Computed values

According to r²SCAN+rVV10, a CaCO3(10-14)/InOF(100) junction has a work of separation of 1.48 J/m², a shortest distance across of 2.13 Å and an interface dipole of -0.799 eV.

At the r²SCAN+rVV10 with HSE06 band edges level, Bi2Se3(0001) covered by NbSe2(0001) (remark: this method failed a lab check: a barrier's change between two metals on one substrate) shows a hole barrier of 0.121 eV.